Computed values

Crystal, System, Method, Remark, ⁹¹Zr anisotropic hyperfine coupling constant b (A∥ = a + 2b) [MHz]
m-ZrO2, "Cl_O-Hf_Zr pair, charge 0, spin 1/2, on the O site with 3 Zr at a mean 2.09 Å, about C1 symmetry, nucleus: Zr with 7 O at 2.06 to 2.29 Å, 3.12 Å from the atom with the most spin", DD-PBE0 on HSE06 geometries, "hardly checked against measurements for such a metal; the orbital term is left out, and may be large; the isotropic part lacks core polarization", -6.80